Compound, Symmetry, Method, Result
triclinic C₃H₁₄N₂O₁₁S₂U, P1̄, r²SCAN+rVV10, calculated lowest direct energy gap with spin–orbit effects 2.36 eV
tetragonal SrNbIr₂Al, I4̄m2, DFT (r2SCAN), Drude plasma energy ħΩ_p 3.18 eV; rms electron group velocity at E_F 3.16 ×10⁵ m/s; product of resistivity and mean free path 16.7 ×10⁻¹⁶ Ω m²; smallest principal plasma frequency 3.09 eV; maximum Drude plasma frequency 3.23 eV; resistivity scaling figure of merit ρλ for the best axis 16.7 ×10⁻¹⁶ Ω m²
monoclinic LaCO, C2/m, DFT (r2SCAN), average partial charge on lanthanum by Bader partitioning 2.10 e; average partial charge on carbon by Bader partitioning -0.74 e; average partial charge on oxygen by Bader partitioning -1.36 e
cubic BaAuP, P2₁3, r²SCAN+rVV10, "density-of-states mass of conduction electrons 2.0 m_e; effective density of states in the conduction band at 300 K 6.9e+19 per cm³; energy of the next conduction band above the lowest one 0.00 eV; hole effective mass 0.90 m_e; m*_DOS,h 4.9 m_e; N_v at 300 K 2.7e+20 per cm³"